When a free-standing (001) slab of polar orthorhombic (Pca21) HfO2 with 6 cation layers (polar direction c, strained +1.5% along both in-plane directions, compensating ions added per 27 Å² cell: 1 OH⁻ on the positive side, 1 H⁺ on the negative side) is calculated with r2SCAN+rVV10 (remark: not checked against measurements), the ⟨d_M–O⟩ for μ_2-O at the positive polar surface is 2.00 Å, the average Bader charge on O atoms bonded to 2 cations at the positively polarized surface is -1.29 e, the ⟨d_M–O⟩ for μ_4-O at the positive polar surface is 2.22 Å, the average Bader charge on O atoms bonded to 4 cations at the positively polarized surface is -1.36 e, the average M–(μ_2-OH) bond length at the P+ surface is 2.25 Å and the ⟨q_Bader⟩ for OH coordinated by 2 cations on the positive polar face is -0.71 e.
We ran r2SCAN+rVV10 on a free-standing (101) slab of polar orthorhombic (Pca21) ZrO2 with 8 cation layers (polar c axis, 1 O replaced by N on the positive surface and as many H⁺ adsorbed on the negative surface per 37 Å² cell) (remark: not checked against measurements) and found that its ⟨d_M–O⟩ for μ_2-O at the positive polar surface is 2.00 Å, its average Bader charge on O atoms bonded to 2 cations at the positively polarized surface is -1.25 e, its ⟨d_M–O⟩ for μ_3-O at the positive polar surface is 2.14 Å and its average Bader charge on O atoms bonded to 3 cations at the positively polarized surface is -1.32 e.
We ran r2SCAN+rVV10 on an unsupported (001) nanosheet comprising 6 cationic layers of t-Hf0.5Zr0.5O2 (P42/nmc) (Miller indices referred to a 3.6 × 3.6 × 5.2 Å cell, alternating Hf and Zr planes, 1 H2O adsorbed per 26 Å² cell on each surface) (remark: not checked against measurements; the film left that phase as it relaxed, and what it became depends on the search; sensitive to the arrangement of H) and found that its mean M–(μ_2-O) bond distance on the face with the higher vacuum energy level is 2.00 Å, its mean Bader charge on O atoms coordinated to 2 cations on the higher-vacuum-level face is -1.24 e, its mean M–(μ_3-O) bond distance on the face with the higher vacuum energy level is 2.14 Å, its mean Bader charge on O atoms coordinated to 3 cations on the higher-vacuum-level face is -1.35 e, its average bond length d of OH with 2 cation neighbors on the higher-vacuum-level side is 2.16 Å and its average net Bader charge of OH with 2 cation neighbors at the higher-vacuum-level surface is -0.68 e.